Crystal, Space group, Case, Functional, Substitution energy E_sub [eV]
Cd2Sn2AsSb3, C2, "Bi substituting for Cd, 1 in 8", PET-OMat-S (machine-learned potential), 0.89